{"compound": "Ag1 Au6", "space_group": "#148", "method": "r2SCAN", "CIE 1976 lightness": 89, "CIELAB a*": 2, "CIELAB yellow-blue coordinate b*": 20, "chroma C*": 20}
{"compound": "As1 Cs1 Hg1 O4", "space_group": "#11", "method": "r2SCAN", "formation energy relative to the convex hull [meV atom⁻¹]": 15, "cohesive energy of the solid [eV per atom]": 3.51, "D_calc [g/cc]": 5.85, "ΔH_f (incl. SOC) [eV per atom]": -1.306}
{"compound": "Ag2 Rh1 Sr3", "space_group": "#62", "method": "r2SCAN", "average volume of strontium atoms by Bader partitioning [Å³]": 23.0, "average volume of rhodium atoms by Bader partitioning [Å³]": 31.4, "average volume of silver atoms by Bader partitioning [Å³]": 40.3}
{"compound": "C10H10Cl2N6O", "space_group": "#2", "method": "r2SCAN+rVV10", "V_zz at the O nucleus [×10²¹ V/m²]": -14.4, "EFG asymmetry (O)": 0.49, "modulus of the oxygen nuclear quadrupole coupling e²Qq/h [MHz]": 8.94, "highest O NQR frequency [MHz]": 2.57}
{"compound": "Br4 Cl3 S1 Ta3", "space_group": "#156", "method": "r2SCAN+rVV10 shifted to the HSE06 gap", "theoretical blueshift of the absorption onset from the bandgap [eV]": 0.00, "energy at which direct absorption first reaches 10 per micrometre [eV]": 1.87, "589 nm absorption coefficient due to k-conserving transitions [per μm]": 10, "η_max of an ideal 0.5 μm thick solar cell (direct transitions only) [%]": 26.3}
{"compound": "Au1 Pt1 Sr2", "space_group": "#123", "method": "r2SCAN", "NN Sr–Pt separation [angstrom]": 3.18, "NN Sr–Au separation [angstrom]": 3.29}
{"compound": "Rb2KNaH4", "space_group": "Cmcm", "method": "r2SCAN", "theoretical direct band gap [eV]": 3.31}
{"compound": "Ba1 Cu1 Ga2 Si1", "space_group": "#44", "method": "r2SCAN", "NN Cu–Si separation [angstrom]": 2.54, "NN Ga–Si separation [angstrom]": 2.56, "closest Ga–Ga contact distance [angstrom]": 2.58, "NN Ba–Ga separation [angstrom]": 3.36}
{"compound": "Ca5 Ge1 Se6", "space_group": "#12", "method": "r2SCAN+rVV10 shifted to the HSE06 gap", "static refractive index n(0)": 2.50, "electronic dielectric constant": 6.23, "n at 589 nm": 2.67, "optical birefringence (λ → ∞)": 0.004, "refractive-index anisotropy at 589 nm": 0.006, "Abbe number V_d": 11}
{"compound": "Ga1 Mg2", "space_group": "#63", "method": "r2SCAN", "plasma energy [eV]": 6.68, "r.m.s. Fermi speed [×10⁵ m/s]": 9.95, "ρλ [×10⁻¹⁶ Ω m²]": 11.9, "minimum plasma frequency [eV]": 5.09, "highest plasma frequency ω_p in any direction [eV]": 8.00, "resistivity scaling figure of merit ρλ for the best axis [×10⁻¹⁶ Ω m²]": 9.28}
{"compound": "Bi6 Pb1 Te10", "space_group": "#166", "method": "r2SCAN+rVV10", "Te 5s orbital occupancy per atom": 1.9, "mean energy of the filled tellurium 5s states measured from the valence band edge [eV]": -10.78, "Te 5p orbital occupancy per atom": 4.3, "mean energy of the filled tellurium 5p states measured from the valence band edge [eV]": -2.28}
{"compound": "P1 Pd2 Pt1", "space_group": "#62", "method": "r2SCAN", "spectral extent of optical hyperbolicity [eV]": 0.00, "absorptive part ε_2 of the interband dielectric function averaged from 800 to 2500 nm": 36}